Formula	System	Method	Remark	Nuclear quadrupole coupling constant C_Q of ⁷¹Ga [MHz]
amorphous InGaZnO4 (cooled at 270 K/ps)	Ga atom (bonded to 4 O; 3.34 Å from the defect) at interstitial H (charge -1; as H on metal; nearest metals Zn at 1.6 Å, In at 1.8 Å, Zn at 3.0 Å, Ga at 3.2 Å and In at 3.3 Å)	LAK on r2SCAN geometries	such values missed their lab check; a learned potential made the glass; usually not the lowest form at this charge; includes a lasting rearrangement of the glass	26.4